DFT results

- α-quartz SiO2(0001) with 9.7 geminal silanols per nm², C atom (bonded to 3 H and C; one of 3 alike) of intact adsorbed AlEt3, coverage 0.70 per nm²: PBEsol ΔSCF on r²SCAN+rVV10 geometries (remark: not checked against measurements) C 1s XPS chemical shift vs. C bonded to 3 H and one C in gaseous triethylaluminium -0.92 eV
- Ru(0001) slab with an ordered (2×2) overlayer of O adatoms in threefold hcp positions (¼ monolayer), C atom (bonded to 3 H and C; one of 3 alike) of intact adsorbed tBuNH2, adsorption density 0.99 nm⁻²: r²SCAN ΔSCF on r²SCAN+rVV10 geometries (remark: not checked against measurements; the hole is probably overscreened in this small cell) core-level C 1s binding-energy shift (relative to C bonded to 3 H and C in gaseous tBuNH2, after adding the adsorbate-free surface's work function) -0.55 eV, final-state (screening) part of the C 1s shift (relative to C bonded to 3 H and C in gaseous tBuNH2, after adding the adsorbate-free surface's work function) -1.74 eV